Calculated properties

Compound  System  Functional  Remark  Decadic logarithm of the forward rate coefficient in s⁻¹ at 200 °C  Decadic logarithm of the forward rate coefficient in s⁻¹ at 300 °C  Decadic logarithm of the forward rate coefficient in s⁻¹ at 400 °C  log10 of the reverse rate coefficient in s⁻¹ per surface site at 300 °C, for unit coverages of the reacting species  log10 of the reaction probability per gas-surface collision at 300 °C
the reaction Ru(tmm)(CO)3* → Ru(tmm)(CO)2* + CO* on Ru(10-11)  tmm: trimethylenemethane  harmonic transition-state theory on RPBE//rev-vdW-DF2  the saddle is mainly another motion than the bond's breaking  11.9  12.1  12.2  4.7  0.0